DFT (r2SCAN) run on Mg3SiO4F2 norbergite finished: electron effective mass mn* (density of states) = 0.46 m_0, conduction band effective density of states Nc at 300 K = 7.8e+18 cm⁻³, E_CB2 − E_CB1 = 1.44 eV, hole effective mass mp* = 3.9 m_0, hole DOS mass mdh = 4.1 m_0, hole effective density of states (Nv) at 300 K = 2.1e+20 cm⁻³